Calculated properties

With rev-vdW-DF2, we obtain for CH2C(O)CHC(CH2)O adsorbed on Ir(100) a d(C_ads–Ir_surf), shortest of 2.14 Å, a d(O_ads–Ir_surf), shortest of 2.19 Å, a longest C-C bond length in the adsorbate of 1.46 Å and a r(C–O) within the adsorbate of 1.34 Å.

Calculations on CO on unpassivated IrO₂(110) (non-dissociative adsorption, θ = 0.83 nm⁻²) with RPBE (remark: the thin slab distorts) yield a length of the shortest adsorbate-to-surface C-Ir bond of 1.86 Å.